Q: What does hybrid DFT (HSE06) give for a near-interface Ge dangling-bond defect in Al<sub>2</sub>O<sub>3</sub>/Ge(001) (three Ge neighbors) after substitution of P for the undercoordinated atom (0.5 Å into the Ge from interface 2, the lower (001) face of Ge against Al2O3) (remark: one site in one model; shallow levels aren't counted)?
A: The charge state stable for all Fermi levels in the Ge band gap is 0.00 e.

Q: What does DFT (r2SCAN) give for interstitial H in the GeO<sub>2</sub>/Ge(001) interface region (3.7 Å into the amorphous GeO2 from interface 1, bonded to 1 O at charge +1, bonded to 1 O at charge -1) (remark: one site in one model; shallow levels aren't counted)?
A: The charge state stable for all Fermi levels in the Ge band gap is 1 e.

Task: estimate the DFT (r2SCAN) result for V_O near the HfO<sub>2</sub>/Ge(001) interface (5.8 Å into the amorphous HfO2 from interface 2, the lower (001) face of Ge against HfO2, at a site bonded to 4 Hf) (remark: one site in one model; shallow levels aren't counted; includes a wider rearrangement of the stack; a lower structure may be missing).
Answer: charge state stable for all Fermi levels in the Ge band gap 2 e

Task: estimate the HISS result for a dangling bond on a Ge atom back-bonded to three Ge atoms, with F added, near the interface between SiO<sub>2</sub> and Ge(001) (0.7 Å into the Ge from interface 1) (remark: one site in one model; shallow levels aren't counted; a lower structure may be missing).
Answer: charge state stable for all Fermi levels in the Ge band gap 0.00 e